crystal & symmetry & method & result \\
\hline
Co$_3$RuS$_8$ & R$\bar{3}$ & r2SCAN meta-GGA & S–S nearest-neighbor distance 2.09 Å; nearest-neighbour Co–S distance 2.32 Å; nearest-neighbour Ru–S distance 2.35 Å \\
Br$_2$ClCuLi$_2$ & Cmc2$_1$ & r2SCAN+SOC & valence-band spin splitting 17 meV; k-linear spin-splitting coefficient of the valence band 0.12 eV Å; CB spin splitting 0.00 meV \\
C$_3$H$_{10}$CaCl$_2$N$_2$O$_4$ & P$\bar{1}$ & r2SCAN+rVV10 & calculated E$_g$^dir 5.57 eV \\
RhSb$_2$Zr$_6$ & P$\bar{6}$2m & r2SCAN meta-GGA & partial DOS of Zr 4d states at E$_F$ per eV and Zr atom 0.76; partial DOS of Rh 4d states at E$_F$ per eV and Rh atom 0.27; partial DOS of Sb 5s states at E$_F$ per eV and Sb atom 0.006; partial DOS of Sb 5p states at E$_F$ per eV and Sb atom 0.061 \\
Al$_4$GaRh & I4$_1$/amd & r2SCAN meta-GGA & absolute value of the nuclear quadrupole coupling constant of aluminum 7.46 MHz; highest Al NQR frequency 2.04 MHz \\
Fe$_2$O$_{24}$P$_6$TeTi$_3$ & P1 & r2SCAN+U & volume dependence of the magnetic moment, ∂ln m/∂ln V 0.04; bulk modulus (K) 90.8 GPa \\
Cl$_2$CoH$_6$N$_2$ & C2/m & r2SCAN+U+rVV10 & chlorine 3p occupation number per atom 5.7; DOS-weighted average of E − E$_{VBM}$ over occupied Cl 3p states -1.97 eV \\
CuNa$_3$O$_3$ & P4$_2$/mnm & r2SCAN meta-GGA & nearest-neighbour Cu–O distance 1.82 Å; nearest-neighbour Na–O distance 2.22 Å \\
ordered MnGa$_{0.5}$Al$_{0.5}$ & Pmmm & r2SCAN meta-GGA & volume dependence of the magnetic moment, ∂ln m/∂ln V 0.85; bulk modulus (K) 100 GPa \\
BiGaZr$_6$ & Pm$\bar{3}$ & r2SCAN meta-GGA & mean atomic volume 22 A^3/atom \\
Bi$_2$CuNi & P$\bar{3}$m1 & r2SCAN meta-GGA & partial DOS of Ni 3d states at E$_F$ per eV and Ni atom 0.40; partial DOS of Cu 3d states at E$_F$ per eV and Cu atom 0.10; partial DOS of Bi 6s states at E$_F$ per eV and Bi atom 0.039; partial DOS of Bi 6p states at E$_F$ per eV and Bi atom 0.40 \\
scheelite-type H$_4$NO$_4$Tc & - & r2SCAN+rVV10 & conduction-band density-of-states effective mass 3.3 m0; effective conduction band density of states (300 K) 1.5e+20 per cm³; spacing of the two lowest CBs 0.00 eV; hole mass 6.5 m0; density of states effective mass of holes 12 m0; VB effective density of states at 300 K 9.9e+20 per cm³ \\
AuLaPtY & Amm2 & r2SCAN meta-GGA & C11 121 GPa; C12 71.2 GPa; C13 81.1 GPa; C22 106 GPa; C23 67.7 GPa; C33 141 GPa \\
Sc6SeO12 & R-3 & r2SCAN meta-GGA & hole eff. mass (ab plane) 4.9 m0; c-axis hole effective mass 6.2 m0 \\
Ag$_4$GeTe$_3$ & Cc & r2SCAN+SOC & valence-band spin splitting 12 meV; k-linear spin-splitting coefficient of the valence band 0.25 eV Å; CB spin splitting 25 meV; spin-splitting strength α in the conduction band 0.44 eV Å \\
BaMg$_2$Pt$_3$ & P6/mmm & r2SCAN meta-GGA & 450 nm reflectance 46 %; 550 nm reflectance 51 %; 633 nm reflectance 64 %; 650 nm reflectance 66 % \\
Pd$_3$Pt$_4$Sn & Pmma & r2SCAN meta-GGA & colour parameter L* 84; redness (a*) 0.00; b* 6; CIELAB chroma C* 6 \\
C$_{10}$H$_{18}$Cl$_4$CoN$_2$O$_2$ & P$\bar{1}$ & r2SCAN+rVV10 & valence-band separation E$_{v1}$ − E$_{v2}$ within the VBM spin channel 0.01 eV; energy distance to the opposite-spin VBM 0.77 eV \\
NiRu2Ga3 & P4/mmm & r2SCAN meta-GGA & nickel electric field gradient (V$_{zz}$) -4.24 ×10²¹ V/m²; (V$_{xx}$ − V$_{yy}$)/V$_{zz}$ at the Ni site 0.00; absolute value of the nuclear quadrupole coupling constant of nickel 16.6 MHz; highest Ni NQR frequency 8.30 MHz; ruthenium electric field gradient (V$_{zz}$) 0.67 ×10²¹ V/m²; (V$_{xx}$ − V$_{yy}$)/V$_{zz}$ at the Ru site 0.00 \\
SrAl4Sb2O12 & I4/m & r2SCAN shifted to the HSE06 gap & static index of refraction (electronic only) 1.77; high-frequency dielectric constant 3.12; real refractive index (589 nm) 1.79; static electronic birefringence 0.032; Δn at 589 nm 0.033; ν$_d$ 58 \\
La4O4(PO4)Cl & Pmn21 & r2SCAN meta-GGA & average Bader volume of La 19.5 Å³; average Bader volume of P 2.8 Å³; average Bader volume of O 14.7 Å³; average Bader volume of Cl 32.1 Å³ \\
CaLaAu2 & Amm2 & r2SCAN meta-GGA & ε$_2$^inter(3 eV) 5.9; ε$_2$^inter(5 eV) 5.9 \\
NbS & Pnma & r2SCAN meta-GGA & worst-axis ρ$_{0λ}$ 18.5 ×10⁻¹⁶ Ω m² \\
CaMg$_5$Sr$_6$ & Cmmm & r2SCAN meta-GGA & worst-axis ρ$_{0λ}$ 29.3 ×10⁻¹⁶ Ω m² \\